According to optB86b-vdW, the (10-10) face of CaSr2O3 [P-3m1] (9.2-Å-thick slab) has an IP of 3.34 eV.
At the WC level, the (100) surface of K2HOCl [P21/m] (12.1 Å film) shows an IP of 4.19 eV.
At the PBEsol level, a neutral In-on-Ga antisite (site 1 of 5) in a sheet of InGa5TeSe5 (36-atom cell) (remark: doubtful) shows an IP of 5.42 eV.
At the mBEEF level, the (10-10) face of Sr3P2 [P-3m1] (17.6-Å-thick slab) shows an IP of 3.73 eV.
According to vdW-DF2, a sheet of MoWS2Se2 [P2/m] (number of layers: 1) (remark: doubtful) has an IP of 6.12 eV.
According to r2SCAN, the (001) face of monazite-type SrSeO4 (6.9-Å-thick slab) has an IP of 7.86 eV.
According to TASK, the (110) face of NaKRbSb [F-43m] (5.8-Å-thick slab) has an IP of 1.24 eV.
According to HSE06, the (100) surface of Cd4HgS5 [Imm2] (8.3 Å film) has an IP of 6.50 eV.
According to r2SCAN, the (110) face of Rb4CsBr5 [I4/mmm] (6.9-Å-thick slab) has an IP of 5.94 eV.
At the MS1 level, a sheet of ZrPtSSe3 [Pm] (3 layers) (remark: doubtful) shows an IP of 5.14 eV.
According to HSE06, the (001) surface of ZnAs2 [P43212] (14.5 Å film) has an IP of 5.12 eV.
At the HSE06 level, the (100) face of SnGe2Si2 [C2/m] (10.1 Å slab, dangling bonds saturated with H) shows an IP of 4.90 eV.